Computed values

crystal  symmetry  case  functional  remark  result  observed
Cu3VSe2S2  Cmm2  -1.2% biaxial strain in the (010) plane  DFT (r2SCAN)  -  hole mass (harmonic mean over directions) 0.617 m_e; energy relative to the unstrained cell 1.827 meV/atom; mean in-plane stress, positive in tension -1.045 GPa  -
Al6Se5S  -  sheet  DFT-PBE  doubtful  hole mass (harmonic mean over directions) 2.890 m_e  -
HfY2SiO7  No. 8  ε_[001] = -0.5%, uniaxial  DFT (LDA)  doubtful  hole mass (harmonic mean over directions) 1.614 m_e  -
ordered Na0.5Li0.5NbO3  No. 146  -  GLLB-SC  -  hole mass (harmonic mean over directions) 3.676 m_e  -
InGaO3  R3c  -1.5% biaxial strain in the (11-20) plane  GLLB-SC  doubtful  hole mass (harmonic mean over directions) 1.754 m_e  -
ordered Cd0.5Zn0.5S  No. 187  -  rVV10  doubtful: the gap is so narrow that the bands may be inverted  hole mass (harmonic mean over directions) 6.776 m_e  -
ordered In0.5Ga0.25Al0.25N  No. 121  -  DFT-PBE  -  hole mass (harmonic mean over directions) 0.226 m_e  -
4H-ZnS  No. 186  (10-10) biaxial strain, ε = -0.8%  PBE+D4  -  hole mass (harmonic mean over directions) 0.412 m_e  unstrained ZnS (phase not stated): hole mass = 0.59 m_e